First-principles data

Compound & Symmetry & System & Theory & Result \\
\hline
gold copper tin antimonide (Au$_{2}$Cu$_{2}$SnSb) & R3m & - & SG4 & N(E) within ~0.2 eV of E$_{F}$ 0.343 states/eV per atom \\
intermetallic NbPt & P2/m & at the lattice parameters of NbCu & DFT-HSE06 & lowest optical phonon frequency at Γ (imaginary shown as negative) 98.14 cm^-1 \\